Simulation summary

Compound, Space group, Case, Functional, Remark, Formation energy [eV]
Fe1 O6 Sc2 Sr1, "R-3, rhombohedral", "neutral V_Sc, pure-element reservoirs, 30-atom supercell", OFR2, doubtful: it includes the strain energy of another functional's geometry, 6.9
Ge5 Sn1, "P21, monoclinic", "neutral V_Ge (site 4 of 5), 24-site supercell, μ_Sn at the Sn-rich limit", DFT-HSE06, doubtful: it includes the strain energy of another functional's geometry, 2.3
Mo2 Te8 Ti1 W1, "P-6m2, hexagonal", "neutral V_W, pure-element reservoirs, 48-atom supercell", PET-OMAD-S (machine-learned potential), doubtful: it includes the strain energy of another functional's geometry, 2.2
Pt5Se9Te, P3m1, "neutral Se vacancy (site 6 of 9), 60-atom cell, from the pure elements", HSE06+D3(BJ), doubtful: it includes the strain energy of another functional's geometry, 2.6
Ni2HfGe2, I4/mmm, "neutral Ni vacancy, 25-atom cell, from the pure elements", DFT-r2SCAN, -, 0.3
Cs1 K1 O1, "C2/m, monoclinic", "neutral K_Cs, pure-element reservoirs, 36-atom supercell", DFT-HSE06, doubtful: it includes the strain energy of another functional's geometry, 0.0
Ag1 Al1 Se4 Sn1, "Imma, orthorhombic", "neutral V_Sn, pure-element reservoirs, 28-atom supercell", PET-OMAD-S (machine-learned potential), -, 3.8
Al2 B1 Fe6, "P-62m, hexagonal", "neutral V_Fe (13-fold site), pure-element reservoirs, 27-atom supercell", DFT-PBEsol, -, 1.4
Mo1 S3 Te5 W3, "P1, triclinic", "neutral V_S (site 3 of 3), pure-element reservoirs, 24-atom supercell", rVV10, -, 3.7
Ni2 P2 Sc1, "I4/mmm, tetragonal", "neutral Sc_Ni, pure-element reservoirs, 25-atom supercell", DFT (LDA), doubtful: it includes the strain energy of another functional's geometry, 1.5
Cu2 Mg1 O4, "Imma, orthorhombic", "neutral Li_i, pure-element reservoirs, 28-atom supercell", DFT-PBEsol, doubtful, -3.2
Al4 As8 Ga1 In3, "Pm, monoclinic", "neutral In_Al (site 2 of 4), pure-element reservoirs, 32-atom supercell", GAM, doubtful: it includes the strain energy of another functional's geometry, -0.2